Simulation summary

Q: What does HSE give for TiCr2AlC2 (P63/mmc, #194) (+1% uniaxial strain along [0001])?
A: The total magnetic moment per atom is 0.7 μB per atom.

Q: What does r²SCAN give for SrCaFeGeO6 (F-43m, #216)?
A: The total magnetic moment per atom is 0.4 μB per atom.

Q: What does r²SCAN give for cubic perovskite TlNiF3?
A: The total magnetic moment per atom is 0.0 μB per atom.
Experiment gives TlNiF3 (6H, P63/mmc) a saturation moment per atom of 0.084 μB (77 K).

Q: What does GGA-PBEsol give for Co4PtPdNi2 (Cmmm, #65) (at 10 GPa)?
A: The total magnetic moment per atom is 1.1 μB per atom.

Task: estimate the LDA result for Np3Se4 (I-43d) (+1.2% uniaxial strain along [001]).
Answer: total magnetic moment per atom 1.9 μB per atom

Q: What does r²SCAN50 give for MgBeMn2Te4 (Cm, #8) (+3% uniaxial strain along [010])?
A: The total magnetic moment per atom is 0.0 μB per atom.

Task: estimate the r²SCAN-L result for MnNiSn (P63/mmc).
Answer: total magnetic moment per atom 1.2 μB per atom

Q: What does HSE give for Co6Fe3Al2In (Immm) (-1.5% uniaxial strain along [100])?
A: The total magnetic moment per atom is 1.4 μB per atom.

Q: What does LDA give for Co7In (Fm-3m, #225)?
A: The total magnetic moment per atom is 1.3 μB per atom.

Task: estimate the TM result for Fe2ZnSi (P4/mmm, #123) (+1.5% uniaxial strain along [001]).
Answer: total magnetic moment per atom 0.3 μB per atom

Task: estimate the vdW-DF result for CuCrS2 (P63/mmc, #194).
Answer: total magnetic moment per atom 0.8 μB per atom

Task: estimate the BEEF-vdW result for FeAg8 (I4/mmm, #139).
Answer: total magnetic moment per atom 0.3 μB per atom

Task: estimate the r²SCAN result for Li2CoS2O8 (P21/c).
Answer: total magnetic moment per atom 0.0 μB per atom

Task: estimate the vdW-DF result for ScHfIrCo (F-43m, #216) (-1% biaxial strain in the (110) plane).
Answer: total magnetic moment per atom 0.2 μB per atom

Task: estimate the HSE result for MnCo2Pt9 (P4/mmm, #123).
Answer: total magnetic moment per atom 1.0 μB per atom

Q: What does mBEEF give for Co4AgPd (P4/mmm, #123)?
A: The total magnetic moment per atom is 1.3 μB per atom.

Task: estimate the SOGGA11 result for Co3Pt2 (P-3m1) (+0.75% biaxial strain in the (0001) plane).
Answer: total magnetic moment per atom 1.1 μB per atom

Task: estimate the r²SCAN result for K2CaMnV2O8 (P-3m1, #164).
Answer: total magnetic moment per atom 0.4 μB per atom

Q: What does optB88-vdW+SOC give for TiNb3S4Se4 (P3m1, #156)?
A: The total magnetic moment per atom is 0.0 μB per atom.

Task: estimate the GGA-PBEsol result for Cd2Gd (Fd-3m, #227).
Answer: total magnetic moment per atom 2.5 μB per atom

Task: estimate the r²SCAN result for V2Al5Fe (Cmmm, #65).
Answer: total magnetic moment per atom 0.6 μB per atom

Q: What does rev-vdW-DF2 give for W3VS8 (P-6m2, #187)?
A: The total magnetic moment per atom is 0.1 μB per atom.

Q: What does GGA-PBEsol give for Co2Pt2PdNi (P4mm, #99) (+1.5% biaxial strain in the (001) plane, other dimensions held)?
A: The total magnetic moment per atom is 0.9 μB per atom.

Task: estimate the r²SCAN result for BaLuCuFeO5 (P4mm, #99) (+0.75% uniaxial strain along [110]) (remark: not the ground state).
Answer: total magnetic moment per atom 0.5 μB per atom